Computed values

At the rMS-RPBEl level, a Ga_In center (14-fold site) in rhombohedral Ca4MgIn3 (R-3m) (1 in 12) shows an average DOS within approximately ±0.4 eV of the Fermi level of 0.485 states/eV per atom.